Calculated properties

We ran r2SCAN+rVV10 on In<sub>4</sub>GeSb<sub>2</sub>Te (I-42m, tetragonal) and found that its volume per atom is 33.5 Å³ per atom.